Compound & System & Theory & Smallest-magnitude principal component of the carbon-13 HFC tensor [MHz] & Intermediate-magnitude principal value of the ¹³C hyperfine tensor [MHz] & Largest-magnitude principal component of the carbon-13 HFC tensor [MHz] & Core contribution to A_iso(¹³C) [MHz] \\
\hline
diamond (C) & Al–Al defect pair (Al_C–Al_C), charge +1, spin 1/2, about Cs symmetry, nucleus: C with 4 C at 1.53 to 1.54 Å, 2.4 Å from the atom with the most spin, mean of 2 alike & HSE06 & 10.8 & 11.0 & 26.4 & -5.25 \\
4H-SiC & Al–Sc defect pair (Al_Si–Sc_Si), 4H polytype, charge -1, spin 1/2, on the hexagonal site of Si and the quasi-cubic site of Si, about Cs symmetry, nucleus: C with 2 Si at 1.83 Å, 1 Al at 1.99 Å and 1 Sc at 2.14 Å, with the most spin & HSE06 & -0.62 & -1.35 & 168 & -64.7 \\